Computed values

DFT (PBEsol) gives TiO2 in the rutile structure with Al on 2 of the Ti sites and 1 O site left vacant in 16 formula units (film orientation: (001), biaxial strain: 0%, space group: Cm, configuration: lowest in energy found, axes: ideal rutile cell with a ≤ b) (remark: the same calculation in r2SCAN+rVV10 missed its lab check; functionals disagree on whether it's polar; the cell is polar, so this may be a frozen ferroelectric's response; r2SCAN+rVV10 missed a lab check of how strain shifts anatase's soft mode; undoped rutile TiO2 comes out much too soft) a soft TO mode frequency for E ∥ a of 66 1/cm, an ω_soft (E ∥ b) of 66 1/cm, a soft-mode wavenumber along c of 66 1/cm, a fractional soft-mode contribution to ε_ion along a of 0.26, a soft-mode fraction of the ionic dielectric constant along b of 0.26 and a fraction of the c-axis ionic permittivity due to the soft mode of 0.41. r²SCAN+rVV10 predicts that perovskite CaTiO3 with 1 Sc for Ti and 1 Ta for Ti in 8 formula units (lowest arrangement found, stress-free, space group P1, pseudocubic axes a ≤ b ≤ c) (remark: this method missed its lab check; the cell is polar, so this may be a frozen ferroelectric's response) has a soft TO mode frequency for E ∥ a of 85 1/cm, an ω_soft (E ∥ b) of 77 1/cm, a soft-mode wavenumber along c of 85 1/cm, a fractional soft-mode contribution to ε_ion along a of 0.31, a soft-mode fraction of the ionic dielectric constant along b of 0.32 and a fraction of the c-axis ionic permittivity due to the soft mode of 0.28. DFT-LDA gives rutile TiO2 with 1 Al for Ti and 1 F for O in 8 formula units (lowest arrangement found, (101) film clamped to the lattice of SnO2, space group P1, the ideal rutile cell's axes) (remark: the same calculation in r2SCAN+rVV10 missed its lab check; for one orientation of the dopants; the cell is polar, so this may be a frozen ferroelectric's response; r2SCAN+rVV10 missed a lab check of how strain shifts anatase's soft mode; undoped rutile TiO2 comes out much too soft) a soft TO mode frequency for E ∥ a of 177 1/cm, an ω_soft (E ∥ b) of 161 1/cm, a soft-mode wavenumber along c of 89 1/cm, a fractional soft-mode contribution to ε_ion along a of 0.31, a soft-mode fraction of the ionic dielectric constant along b of 0.17 and a fraction of the c-axis ionic permittivity due to the soft mode of 0.29. DFT-LDA gives the perovskite phase of LaAlO3 ((001) film at +3% biaxial strain, space group Imma, pseudocubic axes a ≤ b) (remark: the same calculation in r2SCAN+rVV10 missed its lab check; r2SCAN+rVV10 missed a lab check of how strain shifts anatase's soft mode) a soft TO mode frequency for E ∥ a of 142 1/cm, an ω_soft (E ∥ b) of 142 1/cm, a soft-mode wavenumber along c of 173 1/cm, a fractional soft-mode contribution to ε_ion along a of 0.50, a soft-mode fraction of the ionic dielectric constant along b of 0.51 and a fraction of the c-axis ionic permittivity due to the soft mode of 0.79. DFT (PBEsol) gives a (110)-oriented TiO2/SiO2 superlattice in the rutile structure (3 and 1 cation planes in turn, stress-free, space group Pmma, the ideal rutile cell's axes a ≤ b) (remark: the same calculation in r2SCAN+rVV10 missed its lab check; functionals give different space groups; undoped rutile TiO2 comes out much too soft) a soft TO mode frequency for E ∥ a of 109 1/cm, an ω_soft (E ∥ b) of 109 1/cm, a soft-mode wavenumber along c of 27 1/cm, a fractional soft-mode contribution to ε_ion along a of 0.12, a soft-mode fraction of the ionic dielectric constant along b of 0.12 and a fraction of the c-axis ionic permittivity due to the soft mode of 0.91. DFT-LDA predicts that the perovskite phase of SrHfO3 ((111) film at 0% biaxial strain, space group Pnma, pseudocubic axes a ≤ b ≤ c) (remark: the same calculation in r2SCAN+rVV10 missed its lab check; r2SCAN+rVV10 missed a lab check of how strain shifts anatase's soft mode) has a soft TO mode frequency for E ∥ a of 128 1/cm, an ω_soft (E ∥ b) of 190 1/cm, a soft-mode wavenumber along c of 190 1/cm, a fractional soft-mode contribution to ε_ion along a of 0.25, a soft-mode fraction of the ionic dielectric constant along b of 0.20 and a fraction of the c-axis ionic permittivity due to the soft mode of 0.20. r²SCAN+rVV10 predicts that perovskite SrTiO3 ((001) film clamped to the lattice of BaSnO3, space group Ima2, pseudocubic axes a ≤ b) (remark: this method missed its lab check; the cell is polar, so this may be a frozen ferroelectric's response; r2SCAN+rVV10 missed a lab check of how strain shifts anatase's soft mode; omits the quantum motion that keeps real SrTiO3 non-polar) has a soft TO mode frequency for E ∥ a of 92 1/cm, an ω_soft (E ∥ b) of 92 1/cm, a soft-mode wavenumber along c of 146 1/cm, a fractional soft-mode contribution to ε_ion along a of 0.23, a soft-mode fraction of the ionic dielectric constant along b of 0.23 and a fraction of the c-axis ionic permittivity due to the soft mode of 0.23. DFT (PBEsol) predicts that Ga/Sb co-substituted rutile TiO2 (2 Ga and 2 Sb per 8 f.u., each replacing one Ti) (lowest arrangement found, stress-free, space group Cmmm, the ideal rutile cell's axes a ≤ b) (remark: the same calculation in r2SCAN+rVV10 missed its lab check; undoped rutile TiO2 comes out much too soft) has a soft TO mode frequency for E ∥ a of 164 1/cm, an ω_soft (E ∥ b) of 164 1/cm, a soft-mode wavenumber along c of 101 1/cm, a fractional soft-mode contribution to ε_ion along a of 0.10, a soft-mode fraction of the ionic dielectric constant along b of 0.10 and a fraction of the c-axis ionic permittivity due to the soft mode of 0.79. r²SCAN+rVV10 gives the perovskite phase of BaSnO3 (biaxially strained (001) film, ε = +2%, space group P4/mmm, pseudo-cubic frame with a ≤ b) (remark: this method missed its lab check; r2SCAN+rVV10 missed a lab check of how strain shifts anatase's soft mode) a soft TO mode frequency for E ∥ a of 124 1/cm, an ω_soft (E ∥ b) of 124 1/cm, a soft-mode wavenumber along c of 126 1/cm, a fractional soft-mode contribution to ε_ion along a of 0.39, a soft-mode fraction of the ionic dielectric constant along b of 0.39 and a fraction of the c-axis ionic permittivity due to the soft mode of 0.41. DFT (PBEsol) gives (Ga, Nb) co-doped CaTiO3 perovskite (1 Ga and 1 Nb on Ti sites per 8 f.u.) (stress-free P1 cell, most stable ordering found, pseudocubic frame with a ≤ b ≤ c) (remark: the same calculation in r2SCAN+rVV10 missed its lab check; functionals disagree on how polar it is; the cell is polar, so this may be a frozen ferroelectric's response) a soft TO mode frequency for E ∥ a of 88 1/cm, an ω_soft (E ∥ b) of 63 1/cm, a soft-mode wavenumber along c of 94 1/cm, a fractional soft-mode contribution to ε_ion along a of 0.15, a soft-mode fraction of the ionic dielectric constant along b of 0.71 and a fraction of the c-axis ionic permittivity due to the soft mode of 0.13. DFT-LDA predicts that perovskite SrTiO3 with 2 Ga for Ti and 1 O vacancy in 4 formula units (lowest arrangement found, stress-free, space group Amm2, pseudocubic axes a ≤ b ≤ c) (remark: the same calculation in r2SCAN+rVV10 missed its lab check; its symmetry isn't settled; omits the quantum motion that keeps real SrTiO3 non-polar) has a soft TO mode frequency for E ∥ a of 20 1/cm, an ω_soft (E ∥ b) of 98 1/cm, a soft-mode wavenumber along c of 116 1/cm, a fractional soft-mode contribution to ε_ion along a of 0.17, a soft-mode fraction of the ionic dielectric constant along b of 0.28 and a fraction of the c-axis ionic permittivity due to the soft mode of 0.35. DFT-LDA predicts that anatase-phase TiO2 with 2 Ti replaced by P and 2 O replaced by N in a cell of 8 formula units (space group P21, fully optimized lattice, most stable atomic arrangement found, axes referred to ideal anatase with a ≤ b) (remark: the same calculation in r2SCAN+rVV10 missed its lab check) has a soft TO mode frequency for E ∥ a of 436 1/cm, an ω_soft (E ∥ b) of 436 1/cm, a soft-mode wavenumber along c of 427 1/cm, a fractional soft-mode contribution to ε_ion along a of 0.15, a soft-mode fraction of the ionic dielectric constant along b of 0.15 and a fraction of the c-axis ionic permittivity due to the soft mode of 0.22. DFT-LDA predicts that the perovskite phase of CaTiO3 ((110) film clamped to the lattice of SrRuO3, space group Pna21, pseudocubic axes a ≤ b) (remark: the same calculation in r2SCAN+rVV10 missed its lab check; the cell is polar, so this may be a frozen ferroelectric's response; r2SCAN+rVV10 missed a lab check of how strain shifts anatase's soft mode) has a soft TO mode frequency for E ∥ a of 125 1/cm, an ω_soft (E ∥ b) of 125 1/cm, a soft-mode wavenumber along c of 139 1/cm, a fractional soft-mode contribution to ε_ion along a of 0.40, a soft-mode fraction of the ionic dielectric constant along b of 0.40 and a fraction of the c-axis ionic permittivity due to the soft mode of 0.41. DFT-LDA predicts that a perovskite BaTiO3 supercell of 8 formula units with 1 Ba replaced by Ti and another 1 Ba removed (Pm-symmetry configuration, lowest in energy of those found, stress σ = 0, pseudocubic directions with c ≥ b ≥ a) (remark: the same calculation in r2SCAN+rVV10 missed its lab check; the cell is polar, so this may be a frozen ferroelectric's response) has a soft TO mode frequency for E ∥ a of 81 1/cm, an ω_soft (E ∥ b) of 200 1/cm, a soft-mode wavenumber along c of 172 1/cm, a fractional soft-mode contribution to ε_ion along a of 0.31, a soft-mode fraction of the ionic dielectric constant along b of 0.23 and a fraction of the c-axis ionic permittivity due to the soft mode of 0.12. r²SCAN+rVV10 predicts that perovskite-type SrTiO3 in which zirconium replaces 1 of the titanium atoms in 4 formula units (epitaxial (111) film, misfit strain -2%, P1 symmetry, a ≤ b ≤ c in pseudocubic notation) (remark: this method missed its lab check; for one orientation of the dopants; the cell is polar, so this may be a frozen ferroelectric's response; r2SCAN+rVV10 missed a lab check of how strain shifts anatase's soft mode; omits the quantum motion that keeps real SrTiO3 non-polar) has a soft TO mode frequency for E ∥ a of 64 1/cm, an ω_soft (E ∥ b) of 64 1/cm, a soft-mode wavenumber along c of 217 1/cm, a fractional soft-mode contribution to ε_ion along a of 0.47, a soft-mode fraction of the ionic dielectric constant along b of 0.67 and a fraction of the c-axis ionic permittivity due to the soft mode of 0.37. DFT-LDA gives anatase TiO2:Lu,Ta (1 Lu and 1 Ta at Ti sites, 8-formula-unit cell) (lowest-energy configuration found, relaxed to zero stress, space group P-4, parent anatase axes with a ≤ b) (remark: the same calculation in r2SCAN+rVV10 missed its lab check; functionals disagree on whether it's polar) a soft TO mode frequency for E ∥ a of 33 1/cm, an ω_soft (E ∥ b) of 33 1/cm, a soft-mode wavenumber along c of 327 1/cm, a fractional soft-mode contribution to ε_ion along a of 0.65, a soft-mode fraction of the ionic dielectric constant along b of 0.65 and a fraction of the c-axis ionic permittivity due to the soft mode of 0.36. DFT-LDA predicts that a (001) superlattice of rutile TiO2 and SnO2 (2 and 1 cation planes in turn, stress-free, space group P21/c, the ideal rutile cell's axes a ≤ b) (remark: the same calculation in r2SCAN+rVV10 missed its lab check; the rutile cell can't hold a distortion that may lower it; its symmetry isn't settled; undoped rutile TiO2 comes out much too soft) has a soft TO mode frequency for E ∥ a of 189 1/cm, an ω_soft (E ∥ b) of 189 1/cm, a soft-mode wavenumber along c of 279 1/cm, a fractional soft-mode contribution to ε_ion along a of 0.89, a soft-mode fraction of the ionic dielectric constant along b of 0.89 and a fraction of the c-axis ionic permittivity due to the soft mode of 0.93. r²SCAN+rVV10 gives TiO2 in its rutile form ((110) film at +3% biaxial strain, space group Ima2, the ideal rutile cell's axes a ≤ b) (remark: this method missed its lab check; the cell is polar, so this may be a frozen ferroelectric's response; r2SCAN+rVV10 missed a lab check of how strain shifts anatase's soft mode; undoped rutile TiO2 comes out much too soft) a soft TO mode frequency for E ∥ a of 97 1/cm, an ω_soft (E ∥ b) of 97 1/cm, a soft-mode wavenumber along c of 34 1/cm, a fractional soft-mode contribution to ε_ion along a of 0.37, a soft-mode fraction of the ionic dielectric constant along b of 0.37 and a fraction of the c-axis ionic permittivity due to the soft mode of 0.11. r²SCAN+rVV10 predicts that TiO2 in the rutile structure with Ca on 1 of the Ti sites and 1 O site left vacant in 16 formula units (lowest arrangement found, stress-free, space group Fmm2, the ideal rutile cell's axes a ≤ b) (remark: this method missed its lab check; the rutile cell can't hold a distortion that may lower it; undoped rutile TiO2 comes out much too soft) has a soft TO mode frequency for E ∥ a of 87 1/cm, an ω_soft (E ∥ b) of 87 1/cm, a soft-mode wavenumber along c of 58 1/cm, a fractional soft-mode contribution to ε_ion along a of 0.24, a soft-mode fraction of the ionic dielectric constant along b of 0.24 and a fraction of the c-axis ionic permittivity due to the soft mode of 0.59. DFT-LDA gives Ta-substituted anatase TiO2 with 4 of the Ti atoms replaced and 1 removed in every 12 formula units (space group P1, fully optimized lattice, most stable atomic arrangement found, axes referred to ideal anatase with a ≤ b) (remark: the same calculation in r2SCAN+rVV10 missed its lab check) a soft TO mode frequency for E ∥ a of 61 1/cm, an ω_soft (E ∥ b) of 189 1/cm, a soft-mode wavenumber along c of 311 1/cm, a fractional soft-mode contribution to ε_ion along a of 0.21, a soft-mode fraction of the ionic dielectric constant along b of 0.23 and a fraction of the c-axis ionic permittivity due to the soft mode of 0.24. r²SCAN+rVV10 gives the perovskite phase of SrZrO3 (P21/c film in (111) orientation, strained -2% along both in-plane directions, a ≤ b ≤ c in the pseudocubic basis) (remark: this method missed its lab check; r2SCAN+rVV10 missed a lab check of how strain shifts anatase's soft mode) a soft TO mode frequency for E ∥ a of 124 1/cm, an ω_soft (E ∥ b) of 203 1/cm, a soft-mode wavenumber along c of 203 1/cm, a fractional soft-mode contribution to ε_ion along a of 0.14, a soft-mode fraction of the ionic dielectric constant along b of 0.18 and a fraction of the c-axis ionic permittivity due to the soft mode of 0.18. DFT (PBEsol) gives anatase-phase TiO2 with 2 La substituted for Ti and 1 O atom removed in a cell of 8 formula units (space group P1, fully optimized lattice, most stable atomic arrangement found, axes referred to ideal anatase with a ≤ b) (remark: the same calculation in r2SCAN+rVV10 missed its lab check; the anatase cell is probably only metastable; the anatase cell is partly reconstructed) a soft TO mode frequency for E ∥ a of 153 1/cm, an ω_soft (E ∥ b) of 57 1/cm, a soft-mode wavenumber along c of 131 1/cm, a fractional soft-mode contribution to ε_ion along a of 0.11, a soft-mode fraction of the ionic dielectric constant along b of 0.16 and a fraction of the c-axis ionic permittivity due to the soft mode of 0.12. DFT-LDA predicts that a (001)-stacked superlattice of perovskite-structured SrTiO3 and CaZrO3 (1 and 1 cation planes in turn, stress-free, space group Pc, pseudocubic axes a ≤ b) (remark: the same calculation in r2SCAN+rVV10 missed its lab check; the cell is polar, so this may be a frozen ferroelectric's response; omits the quantum motion that keeps real SrTiO3 non-polar) has a soft TO mode frequency for E ∥ a of 55 1/cm, an ω_soft (E ∥ b) of 55 1/cm, a soft-mode wavenumber along c of 55 1/cm, a fractional soft-mode contribution to ε_ion along a of 0.20, a soft-mode fraction of the ionic dielectric constant along b of 0.20 and a fraction of the c-axis ionic permittivity due to the soft mode of 0.55. r²SCAN+rVV10 predicts that a (100) superlattice of anatase TiO2 and ZrO2 (1 and 1 cation planes in turn, stress-free, space group P21/m, the ideal anatase cell's axes) (remark: this method missed its lab check) has a soft TO mode frequency for E ∥ a of 168 1/cm, an ω_soft (E ∥ b) of 51 1/cm, a soft-mode wavenumber along c of 303 1/cm, a fractional soft-mode contribution to ε_ion along a of 0.11, a soft-mode fraction of the ionic dielectric constant along b of 0.19 and a fraction of the c-axis ionic permittivity due to the soft mode of 0.10.